Calculated properties

PBE+D3 gives a Cl_O center (site 3 of 8) in ordered Sn0.5Si0.5O2 [P21, No. 4] (1/16 substitution) (remark: doubtful) a net spin magnetic moment per cell of 0.407 μB and a largest local magnetic moment (spin contribution) of 0.110 μB.
optB88-vdW gives a neutral Ta-on-Li antisite in ferroelectric LiTaO3 [R3c] (40-atom cell) a net spin magnetic moment per cell of 1.999 μB and a largest local magnetic moment (spin contribution) of 0.688 μB.
DFT-PBEsol predicts that a neutral V_Al center in ordered In0.5Al0.5N [I-42d, No. 122] (32-atom supercell) has a net spin magnetic moment per cell of 3 μB and a largest local magnetic moment (spin contribution) of 0.444 μB.
DFT-PBEsol gives a Bi_Mn center in rutile MnF2 (1/8 substitution) (remark: doubtful: the run may have ended in a false, metastable or unconverged electronic or spin state) a net spin magnetic moment per cell of 6 μB.